First-principles data

orthorhombic Be$_{3}$HgS$_{2}$Se$_{2}$ (Pmm2), under biaxial strain of -2% in the (010) plane by r²SCAN+SOC (remark: doubtful) → reciprocal of the direction-averaged inverse hole effective mass 0.490 m₀
monoclinic Ge$_{8}$SSe$_{7}$ (Cm), +2.4% biaxial (001) strain at constant perpendicular cell length by optB88-vdW (remark: doubtful) → reciprocal of the direction-averaged inverse hole effective mass 0.467 m₀
Ga5AlP6 (P3m1) by PBEsol → reciprocal of the direction-averaged inverse hole effective mass 0.229 m₀
orthorhombic AlY$_{2}$N$_{3}$ (Immm) by PBEsol → reciprocal of the direction-averaged inverse hole effective mass 0.419 m₀, VRH shear modulus G 100.8 GPa, Hill Young's modulus E$_{H}$ 254.8 GPa, VRH Poisson's ratio 0.264, speed of sound (longitudinal, polycrystalline) 7.595 km s⁻¹
monoclinic Ga$_{4}$As$_{3}$P (Cm) by PBE+D3+SOC → reciprocal of the direction-averaged inverse hole effective mass 0.129 m₀
tetragonal Re$_{2}$AuAgO$_{8}$ (I$\bar{4}$) by PW91 (remark: doubtful) → reciprocal of the direction-averaged inverse hole effective mass 2.242 m₀
Pb2ZrTiO6 (P4/mmm), at 6 GPa by mBJ → reciprocal of the direction-averaged inverse hole effective mass 0.541 m₀
BaAl2ZrO6 (R32) by r²SCAN+D3(BJ)-ATM → reciprocal of the direction-averaged inverse hole effective mass 1.068 m₀